{"compound": "clean ruthenium (0001) surface", "system": "reaction HfCp(NMe2)3 → C11H22HfN3* + H* (by C-H scission; HfCp(NMe2)3 = (cyclopentadienyl)tris(dimethylamido)hafnium) at a full inhibitor layer of (dimethylamino)dimethyl(octyl)silane (bound by SiMe2(nOct)(NMe2) → SiC12H28N* + ½ H2; 1.9 per nm²), less one molecule per cell,, A = 1.57 nm² per cell", "method": "r2SCAN+rVV10", "remark": "the reference layer relaxed to a lower form", "d(C–H) of the reacting pair at the TS [angstrom]": 1.63, "d(H–Ru) of the reacting pair at the TS [angstrom]": 1.70, "d(C–Ru) of the reacting pair at the TS [angstrom]": 2.38}
{"compound": "clean tungsten (110) surface", "system": "reaction Y(MeCp)3 → C18H20Y* + H* (by C-H scission; Y(MeCp)3 = tris(methylcyclopentadienyl)yttrium) at a full inhibitor layer of (dimethylamino)trimethylsilane (bound by SiMe3(NMe2) → SiC5H14N* + ½ H2; 2.0 per nm²), less one molecule per cell,, A = 1.48 nm² per cell", "method": "r2SCAN+rVV10", "d(C–H) of the reacting pair at the TS [angstrom]": 1.38, "d(H–W) of the reacting pair at the TS [angstrom]": 1.90, "d(C–W) of the reacting pair at the TS [angstrom]": 2.29}
{"compound": "bare TiN(100)", "system": "reaction Mo(cht)(CO)3 → C10H7MoO3* + H* (by C-H scission, on the surface's metal atoms; Mo(cht)(CO)3 = tricarbonyl(cycloheptatriene)molybdenum) at a full inhibitor layer of pyridine (bound by pyridine → C5H4N* + ½ H2; 4.5 per nm²), less one molecule per cell,, 1.78 nm² cell", "method": "r2SCAN+rVV10", "d(C–H) of the reacting pair at the TS [angstrom]": 1.75, "d(H–Ti) of the reacting pair at the TS [angstrom]": 2.24, "d(C–Ti) of the reacting pair at the TS [angstrom]": 3.97}
{"compound": "clean copper (111) surface", "system": "reaction SiH2(NEt2)2 → C8H21N2Si* + H* (by C-H scission; SiH2(NEt2)2 = bis(diethylamino)silane) at a full inhibitor layer of aniline (bound by aniline → C6H6N* + ½ H2; 5.4 per nm²), less one molecule per cell,, A = 1.48 nm² per cell", "method": "r2SCAN+rVV10", "d(C–H) of the reacting pair at the TS [angstrom]": 1.81, "d(H–Cu) of the reacting pair at the TS [angstrom]": 1.61, "d(C–Cu) of the reacting pair at the TS [angstrom]": 2.18}
{"compound": "uncovered cubic TaN(100) in a distorted form", "system": "reaction Hf(NMe2)4 → C8H23HfN4* + H* (by C-H scission, on the surface's metal atoms; Hf(NMe2)4 = tetrakis(dimethylamido)hafnium) at a full inhibitor layer of 3-hexyne (bound by hexyne → C6H9* + ½ H2; 3.2 per nm²), less one molecule per cell,, A = 1.54 nm² per cell", "method": "r2SCAN+rVV10", "remark": "an unconfirmed saddle; its electronic state is in doubt; the ideal slab's distortion is peculiar to this cell", "d(C–H) of the reacting pair at the TS [angstrom]": 2.14, "d(H–Ta) of the reacting pair at the TS [angstrom]": 1.85, "d(C–Ta) of the reacting pair at the TS [angstrom]": 3.65}